RbTiF5 (Imma, no. 74) was studied in r²SCAN, where its hole effective mass along the b axis equals 3.3 m0 and its hole mass parallel to the c-axis equals 3.4 m0.

Within r²SCAN, Mg2Al4Si5O18 (P1) is found to have a hole effective mass along a of 2.2 m0 and a [01−1] hole mass of 11 m0.

Within r2SCAN+rVV10, C12H24CaCl2N6O7 (C2, no. 5) is found to have a hole effective mass along the b axis of 1.4 m0.

Within r²SCAN, Li3CaVN3 (R-3, no. 148) is found to have a mh* (ab plane) of 27 m0 and a hole mass parallel to the c-axis of 29 m0.

C13H19NO3 (P-1) was studied in r2SCAN+rVV10, where its mh* (10° from b*) equals 4.0 m0 and its m* of holes at 7° from the a-axis equals 22 m0.

PbMnCr2O8 (C2/m, no. 12) was studied in r2SCAN+U, where its hole effective mass along the b axis equals 9.4 m0, its effective mass of holes at 7° to the ab-plane normal equals 11 m0 and its m* of holes at 7° from the a-axis equals 39 m0.

Within r2SCAN+rVV10, PdNpBr6 (C2/m, no. 12) is found to have a hole effective mass at 7 degrees from the direction perpendicular to the bc plane of 1.4 m0, a hole effective mass mh* at 7° from [001] of 6.3 m0 and a hole effective mass along the b axis of 19 m0.

Within r2SCAN+rVV10, Pb2SnAs2S6 (P-3, no. 147) is found to have a mh* (ab plane) of 0.33 m0 and a hole mass parallel to the c-axis of 0.43 m0.

Cs2NaMnF6 (I4/mmm, no. 139) was studied in r2SCAN+U, where its mh* (ab plane) equals 17 m0 and its hole mass parallel to the c-axis equals 7.2 m0.

Ba2VO3(PO4) (Cm, no. 8) was studied in r²SCAN, where its effective mass of holes at 5° to the ab-plane normal equals 10 m0 and its hole effective mass along the b axis equals 12 m0.

AlCm3S6 (Cmc21) was studied in r²SCAN, where its hole mass parallel to the c-axis equals 0.65 m0, its hole effective mass along a equals 5.9 m0 and its hole effective mass along the b axis equals 15 m0.

K2MnI2Cl2 (C2/m, no. 12) was studied in r2SCAN+U+rVV10, where its hole effective mass along the b axis equals 1.5 m0, its hole effective mass mh* at 14° from [001] equals 4.0 m0 and its hole effective mass at 14 degrees from the direction perpendicular to the bc plane equals 14 m0.